formula & symmetry & case & functional & remark & ΔH$_f$ [eV/atom] \\
\hline
scandium tantalum carbide ScTaC$_2$ & #59 & - & r²SCAN & - & -0.86 \\
indium bismuth selenide InBi$_2$Se$_4$ & #166 & two-dimensional (2D) nanosheet, 1 ML & HSE06+D3(BJ) & doubtful: it includes the strain energy of another functional's geometry & -0.32 \\
Y-Rh-Cu compound Y$_2$Rh$_3$Cu & #166 & - & LDA & doubtful: it includes the strain energy of another functional's geometry & -0.64 \\
Au-Cu-Bi compound Au$_5$CuBi$_4$ & #79 & - & r²SCAN & - & 0.03 \\
strontium aluminum oxide Sr$_2$AlO$_4$ & #139 & - & SevenNet-l3i5 (machine-learned potential) & - & -2.67 \\
Cs4KRb3Hg4Te4 & P222 & - & MACE-MPA-0 (machine-learned potential) & - & -0.77 \\
Ta-Sn-Au compound Ta$_{12}$Sn$_3$Au & #202 & - & optB88-vdW & doubtful: it includes the strain energy of another functional's geometry & 0.06 \\
barium strontium copper oxide BaSrCu$_6$O$_8$ & #71 & - & MACE-MPA-0 (machine-learned potential) & - & -1.24 \\